Computed values

Task: estimate the PBEsol (partly with r2SCAN force constants) + T-matrix and Boltzmann transport result for a lanthanum-for-carbon substitution in 3C-SiC in F-43m, #216 (charge state +3, off-center La, free-carrier scattering neglected, defect concentration 1×10²⁰ cm⁻³) (remark: the same calculation in r2SCAN missed its lab check on dopants that give free carriers; the defect's scattering is probably a little low; may not be converged in the phonon mesh; from a small supercell, whose images affect the defect strongly).
Answer: κ_L at 200 K 148 W m⁻¹ K⁻¹, κ_L at 400 K 102 W m⁻¹ K⁻¹ and κ_L at 600 K 79.9 W m⁻¹ K⁻¹